Simulation summary

We ran MACE-MPA-0 (machine-learned potential) on YMgGe in Cmcm (remark: without LO-TO splitting) and found that its highest zone-center phonon is 273 cm-1.
We ran PET-OMat-S (machine-learned potential) on Ta$_3$GeS$_4$O in P$\bar{6}$m2 (remark: without LO-TO splitting) and found that its highest zone-center phonon is 653 cm-1.
We ran DFT (PBE) on SnZnSeTe in P3m1 (remark: without LO-TO splitting) and found that its highest zone-center phonon is 179 cm-1.
When NaBeAs in F$\bar{4}$3m is calculated with DFT (PBE) (remark: without LO-TO splitting), the highest zone-center phonon is 425 cm-1.
We ran rigid-ion Morse (force field) on MgZn4O5 in P63mc (remark: without LO-TO splitting) and found that its highest zone-center phonon is 695 cm-1.
We ran GFN1-xTB (tight binding) on a two-dimensional crystal of CuCl (remark: without LO-TO splitting) and found that its highest zone-center phonon is 257 cm-1.
When Pb$_2$SnTiO$_6$ in Amm2 is calculated with DFT (PBEsol) (remark: without LO-TO splitting), the highest zone-center phonon is 770 cm-1.
We ran AM05 on ZnGa$_4$ in P4/nbm (remark: without LO-TO splitting) and found that its highest zone-center phonon is 212 cm-1.
When In$_2$AlGaO$_6$ in R3 is calculated with DFT (PBE) (remark: without LO-TO splitting), the highest zone-center phonon is 629 cm-1.
When a two-dimensional crystal of WSeTe is calculated with DFT (PBEsol) (remark: without LO-TO splitting), the highest zone-center phonon is 284 cm-1.
When CuAu-ordered Ga2AsSb in P-4m2 is calculated with optB88-vdW (remark: without LO-TO splitting), the highest zone-center phonon is 231 cm-1.
When Cd$_2$SeTe in P$\bar{4}$m2 (+3% biaxial strain parallel to (001)) is calculated with DFT (PBEsol) (remark: without LO-TO splitting), the highest zone-center phonon is 166 cm-1.